- AsH3 adsorbed on α-cristobalite SiO2(101) with 2.4 OSiMe3 and 2.4 OH per nm², coverage 0.61 per nm², intact: rev-vdW-DF2//r²SCAN+rVV10 (remark: not checked against measurements; one of several forms of this termination) E_ads (negative for stable adsorption) -0.28 eV
- gaseous Zr(SiMe3)(NMe2)3: PBE0-D3(BJ) d(Zr-Si), centre to ligand 2.772 angstrom, d(Zr-N), centre to ligand 2.029 angstrom, IAO atomic charge at the Zr center 1.16 e, net atomic charge of the central zirconium atom by Bader partitioning 2.15 e